Task: estimate the HSE06 with spin-orbit coupling where it matters, averaged at 300 K, over all directions result for Ga3AlP4 (I-42m).
Answer: average effective mass of holes with the HSE06 hybrid functional 0.56 m_0

Q: What does HSE06 with spin-orbit coupling where it matters, averaged at 300 K, over all directions give for Ni7SnGe12O32 (Cm) (carriers: holes) (remark: without spin-orbit coupling)?
A: The average effective mass of holes with the HSE06 hybrid functional is 5.31 m_0.